Ta2Mo2S7Te in P3m1, neutral Ta-on-Mo antisite (site 2 of 2), 36-atom cell, from the pure elements | rev-vdW-DF2 | defect formation enthalpy ΔHf: -0.56 eV
Zr5Pb3Te in P63/mcm, neutral Zr vacancy (7-fold site), 36-atom cell, from the pure elements | PET-OMAD-S (machine-learned potential) | defect formation enthalpy ΔHf: 1.11 eV
AuPSr in #119, P_{Au}×, relative to the pure elements, supercell of 30 atoms | MACE-MPA-0 (machine-learned potential) | defect formation enthalpy ΔHf: 0.23 eV
FePdPt6 in #123, Pd_{Fe}×, relative to the pure elements, supercell of 32 atoms | MACE-MPA-0 (machine-learned potential) | defect formation enthalpy ΔHf: 0.82 eV